First-principles data

formula  system  method  remark  result
interstitial B at the coincidence interface of tetragonal MoSi2(110) with Ti-terminated TiN(111)  interfacial solute density of one atom per 0.71 nm², 4:9 surface cells in coincidence at 0.1°, TiN side strained by 0.9% and 0.6%  r2SCAN  not checked against measurements; an idealized interface, with no sites tried inside the TiN; the conductor would break within itself first  interstitial-solute segregation energy to the TiN fracture surface from bulk MoSi2 (negative for favorable segregation) -1.69 eV
interstitial H at the coincidence interface of tetragonal MoSi2(110) with bcc Ta(110)  solute coverage 1 atom per 1.06 nm², 3:7 coincidence cell, 24.7° rotation, Ta strained 1.4% and -3.1%  r2SCAN  not checked against measurements; an idealized interface, with no sites tried inside the Ta; the conductor would break within itself first  interstitial-solute segregation energy to the MoSi2 fracture surface from bulk MoSi2 (negative for favorable segregation) -1.58 eV
C in an interstice of the coincidence-type interphase boundary between (110)-oriented tetragonal MoSi2 and (0001)-oriented, Ta-terminated WC-type TaN  interfacial solute density of one atom per 0.71 nm², 4:9 surface cells in coincidence at 0.1°, TaN side strained by 2.8% and 2.5%  r2SCAN  not checked against measurements; an idealized interface, with no sites tried inside the TaN; a lower, rearranged form isn't counted; the host has moments that may be an artifact; the conductor would break within itself first  interstitial-solute segregation energy to the TaN fracture surface from bulk MoSi2 (negative for favorable segregation) -5.44 eV